First-principles data

α-cristobalite SiO2(101) with 4.9 single silanols per nm², O atom (in a molecule with no bond to the surface; bonded to H and C; accepting 2 H bonds from O, donating an H bond to O) of intact adsorbed MeOH, coverage 0.61 per nm²
functional: HSE06 ΔSCF on r2SCAN+rVV10 geometries
remark: not checked against measurements
O 1s CLS (ref. O bonded to H and C in MeOH gas): 0.02 eV

amorphous InGaZnO4 of low density (5.53 g/cm³), O atom (neighbours In at 2.15 Å (which has 6 O), In at 2.18 Å (5 O), In at 2.21 Å (5 O), In at 2.26 Å (5 O), Zn at 2.47 Å (4 O); 2.55 Å from the defect) at interstitial H (charge -1; as H on metal; nearest metals Zn at 1.7 Å, In at 1.9 Å, Zn at 2.9 Å, In at 2.9 Å and In at 3.4 Å)
functional: LAK ΔSCF on r2SCAN geometries
remark: not checked against measurements; a learned potential made the glass; usually not the lowest form at this charge; without the cell's charged background, about 0.2 eV higher per unit of positive charge
O 1s core-level shift (CLS) from the mean O binding energy in the pristine film: -1.12 eV

monoclinic HfO2, pair made of an O monovacancy and a Ti atom occupying a Hf lattice site, charge +2, on the O site with 3 Hf at 2.04 to 2.14 Å, atom: O with 1 Ti at 1.90 Å and 2 Hf at 2.18 to 2.19 Å, 1.9 Å from the defect
functional: HSE06 ΔSCF on r2SCAN geometries
remark: such values missed their lab check
O 1s BE shift referenced to the same crystallographic site in the pristine host: 0.55 eV
O 1s XPS chemical shift vs. the mean of all oxygen sites in the defect-free crystal: 0.29 eV

aluminum-doped HfO2/SiO2 on (001) silicon, O atom (bonded to 2 Si at 1.63 to 1.64 Å with an angle of 119°; 2.4 Å into the amorphous SiO2 from the SiO2/HfO2 interface nearest the channel's lower face) in a stack
functional: PBEsol ΔSCF on HSE06 geometries
remark: atoms' shifts narrowly missed their lab check; one small model of the interface
O 1s binding energy minus its mean inside the amorphous SiO2 on the top side of the channel: 0.17 eV
initial-state O 1s CLS vs. the mean line inside a-SiO2 on the upper channel face: 0.25 eV
core-hole relaxation part of the O 1s chemical shift with respect to the interior average of the amorphous SiO2 on the channel's upper surface: -0.08 eV

a-HfO2-coated a-SiO2, O atom (bonded to 1 Si at 1.64 Å and 2 Hf at 2.19 to 2.22 Å; 4.5 Å from the defect's centre; 0.9 Å into the amorphous HfO2 from the interface) at an O vacancy (charge 0; 3.1 Å into the amorphous SiO2 from the interface) in a stack
functional: HSE06 ΔSCF
remark: atoms' shifts narrowly missed their lab check; one small model of the interface
O 1s CLS vs. the same atom with the defect absent: -0.04 eV

a-ZrO2-coated a-Al2O3, O atom (bonded to 2 Al at 1.75 to 2.05 Å and 1 Zr at 2.00 Å; 2.5 Å from the defect's centre; 0.5 Å into the amorphous Al2O3 from the interface) at an O vacancy (charge 0; 0.6 Å into the amorphous ZrO2 from the interface) in a stack
functional: r2SCAN ΔSCF on HSE06 geometries
remark: atoms' shifts narrowly missed their lab check; one small model of the interface; includes this model's interface dipole
ΔE_B(O 1s) referenced to the average line position inside the a-ZrO2 layer without the defect: 0.91 eV

HfZrO4 in Pc, pair made of H at an interstitial site and a Mg atom occupying a Hf lattice site, polar orthorhombic phase, Hf and Zr in alternate (001) planes, charge -1, atom: O with 2 Zr at 2.08 to 2.21 Å, 1 Hf at 2.16 Å and 1 Mg at 2.16 Å, 2.2 Å from the defect
functional: r2SCAN ΔSCF
remark: such values missed their lab check
O 1s BE shift referenced to the same crystallographic site in the pristine host: -0.58 eV
O 1s XPS chemical shift vs. the mean of all oxygen sites in the defect-free crystal: -0.35 eV
O 1s BE shift due to initial-state effects, relative to the same lattice site in the pristine bulk: -0.62 eV
screening contribution to the O 1s binding-energy shift with respect to the corresponding site in the pristine crystal: 0.04 eV

amorphous 5:1:6 indium-gallium-zinc oxide, O atom (neighbours In at 2.13 Å (which has 6 O), In at 2.17 Å (5 O), In at 2.18 Å (5 O), In at 2.23 Å (6 O)), pristine, quenched model 1
functional: LAK ΔSCF on r2SCAN geometries
remark: not checked against measurements; a learned potential made the glass
O 1s core-level shift (CLS) from the mean O binding energy in the pristine film: 0.09 eV

amorphous In-Ga-Zn oxide (In:Ga:Zn = 2:1:2), O atom (of those within 4 Å) whose 1s level changes most at an O vacancy holding two H (charge 0)
functional: LAK ΔSCF on r2SCAN geometries
remark: not checked against measurements; a learned potential made the glass; some sites include a lasting rearrangement of the glass
average O 1s binding energy shift of 4 sites with respect to the O average in the defect-free film: 0.00 eV
O 1s BE shift vs. the defect-free film's O mean (lowest of 4 sites): -0.78 eV
ΔBE(O 1s) relative to the O mean in the defect-free film (max of 4 sites): 0.74 eV
site-to-site variation (1σ) in the O 1s core-level shift across 4 sites: 0.63 eV

clean Ru(0001), O atom (bonded to 3 Ru of the surface; one of 3 alike) of reacted O3 (split into 3 × O (on Ru)), coverage 0.99 × 10¹⁴ cm⁻²
functional: r2SCAN ΔSCF on r2SCAN+rVV10 geometries
remark: not checked against measurements; other products may be lower
change in O 1s binding energy from that of O bonded to O in O3 vapour, after adding the surface's pre-adsorption work function: -6.56 eV
initial-state part of the O 1s XPS chemical shift relative to oxygen bonded to one neighboring oxygen in O3 vapor (work function of the surface before adsorption added): -1.43 eV
final-state relaxation contribution to the O 1s chemical shift referenced to O bonded to O in the free O3 molecule with the pre-adsorption surface work function added: -5.13 eV

rutile GeO2 in P42/mnm, vacancy of Ge next to a vacancy of O, charge -2, atom: O with 2 Ge at 1.74 to 1.76 Å, 2.0 Å from the defect
functional: HSE06 ΔSCF on r2SCAN geometries
remark: such values missed their lab check
O 1s XPS chemical shift relative to the defect-free host: -2.47 eV

amorphous 4:2:3 indium-gallium-zinc oxide, O atom (neighbours Ga at 1.82 Å (which has 4 O), In at 2.06 Å (5 O), Zn at 2.11 Å (5 O)), pristine, quenched model 6
functional: LAK ΔSCF on r2SCAN geometries
remark: not checked against measurements; a learned potential made the glass
O 1s core-level shift (CLS) from the mean O binding energy in the pristine film: -0.42 eV

amorphous In2O3, O atom (of a hydroxyl; neighbours In at 2.21 Å (which has 5 O), In at 2.22 Å (5 O), In at 2.28 Å (5 O); H at 0.972 Å; 0.97 Å from the defect) at an O vacancy holding two H (charge +2; as one H on metal and a hydroxyl; the missing O was bonded to 4 In; nearest metals In at 2.1 Å, In at 2.5 Å, In at 2.8 Å, In at 2.9 Å and In at 3.5 Å)
functional: HSE06 ΔSCF on r2SCAN geometries
remark: a learned potential made the glass; without the cell's charged background, about 0.2 eV higher per unit of positive charge
O 1s core-level shift (CLS) from the mean O binding energy in the pristine film: 2.68 eV

Si(100)-(2×1) with two Cl atoms per dimer, one at each end, O atom (in O4Ru; bonded to Ru, and to 2 Si of the surface; O-Ru 2.17 Å, O-surface Si 1.67 to 1.68 Å; one of 2 alike) of reacted RuO4 (split into Ru (on Si) and 4 × O (on Si)), coverage 0.85 × 10¹⁴ cm⁻²
functional: HSE06 ΔSCF on r2SCAN+rVV10 geometries
remark: not checked against measurements; other products may be lower
chemical shift ΔE_b of the oxygen 1s binding energy relative to oxygen bonded to ruthenium in RuO4 vapour: -1.60 eV

amorphous 2:3:1 indium-gallium-zinc oxide, O atom (neighbours Ga at 1.87 Å (which has 5 O), Ga at 1.87 Å (4 O), In at 2.14 Å (6 O); 2.33 Å from the defect) at interstitial H (charge -1; as H on metal; nearest metals In at 1.8 Å, Ga at 1.8 Å, Zn at 2.8 Å, Ga at 3.0 Å and In at 3.1 Å)
functional: r2SCAN ΔSCF
remark: not checked against measurements; a learned potential made the glass; usually not the lowest form at this charge; without the cell's charged background, about 0.2 eV higher per unit of positive charge
O 1s core-level shift (CLS) from the mean O binding energy in the pristine film: -0.55 eV

SiO2 on Si0.5Ge0.5(001) pseudomorphic to Si, O atom (bonded to 1 H at 0.96 Å and 1 Si at 1.61 Å with an angle of 121°; 5.3 Å into the amorphous SiO2 from the interface) in a stack
functional: HSE06 ΔSCF
remark: atoms' shifts narrowly missed their lab check; one small model of the interface; the alloy is an ordered stand-in
O 1s core-electron binding energy shift (ΔCEBE), with the a-SiO2 interior average set to zero: -0.17 eV

a-HfO2-coated a-InGaZnO4, O atom (bonded to 2 Zn at 1.87 to 1.96 Å and 1 In at 2.07 Å; 1.7 Å from the defect's centre; at the interface) at interstitial H (charge +1; 1.7 Å into the amorphous HfO2 from the interface) in a stack
functional: r2SCAN ΔSCF on HSE06 geometries
remark: atoms' shifts narrowly missed their lab check; one small model of the interface
O 1s CLS vs. the same atom with the defect absent: 0.51 eV

amorphous In-Ga oxide (In:Ga = 3:1), O atom (of a hydroxyl; neighbours In at 2.18 Å (which has 6 O), In at 2.23 Å (6 O), In at 2.30 Å (5 O); H at 0.994 Å; 0.99 Å from the defect) at interstitial H (charge -1; as a hydroxyl; nearest metals In at 2.7 Å, In at 2.7 Å, In at 2.7 Å, In at 2.8 Å and In at 2.9 Å)
functional: LAK ΔSCF on r2SCAN geometries
remark: a learned potential made the glass; it may ionize in a larger cell; metals trap two of the electrons, and in HSE06 such forms are almost never as stable as charge +1; without the cell's charged background, about 0.2 eV higher per unit of positive charge
O 1s core-level shift (CLS) from the mean O binding energy in the pristine film: 0.94 eV

amorphous ternary oxide containing indium and zinc in a mole ratio of 5 to 1, O atom (neighbours In at 2.06 Å (which has 6 O), In at 2.09 Å (5 O), In at 2.11 Å (6 O); 2.67 Å from the defect) at an O vacancy holding one H (charge -1; as H on metal; the missing O was bonded to 3 In; nearest metals In at 1.9 Å, In at 2.0 Å, In at 2.4 Å, In at 2.7 Å and Zn at 4.0 Å)
functional: r2SCAN ΔSCF
remark: not checked against measurements; a learned potential made the glass; the structure isn't a minimum in HSE06; it may ionize in a larger cell; metals trap two of the electrons, and in HSE06 such forms are almost never as stable as charge +1; without the cell's charged background, about 0.2 eV higher per unit of positive charge
O 1s core-level shift (CLS) from the mean O binding energy in the pristine film: -0.93 eV

bare monoclinic ZrO2(-111), O atom (bonded to H and C, and to Zr of the surface) of intact adsorbed HCOOH, coverage 0.75 per nm²
functional: r2SCAN ΔSCF on r2SCAN+rVV10 geometries
remark: not checked against measurements; at best metastable, as a reacted form is lower
O 1s binding energy shift relative to O bonded to H and C in gas-phase HCOOH: -2.25 eV
initial-state part of the O 1s shift (relative to O bonded to H and C in gaseous HCOOH): -0.13 eV
final-state (screening) part of the O 1s shift (relative to O bonded to H and C in gaseous HCOOH): -2.12 eV

ZnO, Os atom occupying a Zn lattice site, charge +2, atom: O with 1 Os at 1.91 Å and 3 Zn at 2.06 to 2.11 Å, 1.9 Å from the defect
functional: r2SCAN ΔSCF
remark: such values missed their lab check
O 1s XPS chemical shift relative to the defect-free host: 1.71 eV
initial-state contribution to the O 1s core-level shift relative to the perfect crystal: 2.01 eV
final-state contribution to the O 1s core-level shift relative to the perfect crystal: -0.30 eV

MgO, S atom occupying an O lattice site, charge 0, atom: O with 6 Mg at 1.97 to 2.13 Å, 4.2 Å from the defect
functional: HSE06 ΔSCF on r2SCAN geometries
remark: such values missed their lab check
O 1s XPS chemical shift relative to the defect-free host: 0.17 eV

Si4O5N2 film on the Si(001) substrate, O atom (bonded to 2 Si at 1.64 to 1.67 Å with an angle of 119°; 0.3 Å from the defect's centre; 1.3 Å into the amorphous Si4O5N2 from the interface) at an N vacancy (charge +1; 1.0 Å into the amorphous Si4O5N2 from the interface) in a stack
functional: r2SCAN ΔSCF on HSE06 geometries
remark: atoms' shifts narrowly missed their lab check; one small model of the interface; atoms move off their sites
O 1s CLS vs. the same atom with the defect absent: 1.28 eV

Al2O3/Al0.25Ga0.75N(0001) stack, O atom (bonded to 3 Al at 1.76 to 1.86 Å; 2.9 Å from the defect's centre; 1.3 Å into the amorphous Al2O3 from the interface at the N face (000-1) of Al0.25Ga0.75N) at an O vacancy (charge 0; 3.9 Å into the amorphous Al2O3 from the interface at the N face (000-1) of Al0.25Ga0.75N) in a stack
functional: HSE06 ΔSCF
remark: atoms' shifts narrowly missed their lab check; one small model of the interface; the glass has partly ordered
O 1s CLS vs. the same atom with the defect absent: -0.34 eV